Computed values

Sb2S2Te (R3m), sheet, 1 layer by r²SCAN -> average electron effective mass 0.19 m₀
Sn2HfZrS6 (Pmc21) by r²SCAN -> average electron effective mass 0.78 m₀